When the Ti_Hf-F_O associate in ferroelectric orthorhombic HfO2 (charge -1, spin 1, on the O site with 3 Hf at a mean 2.10 Å, about C1 symmetry, nucleus: O with 3 Hf at 2.10 to 2.16 Å and 1 Ti at 2.19 Å, 2.19 Å from the atom with the most spin) is calculated with DD-PBE0 on HSE06 geometries (remark: the electron may be partly the host's own), the isotropic part of the ¹⁷O hyperfine tensor is 1.09 MHz, the A_dip(¹⁷O) (A∥ = A_iso + 2A_dip) is -1.15 MHz and the N↑ − N↓ in the atom's Voronoi cell is 0.038 electrons.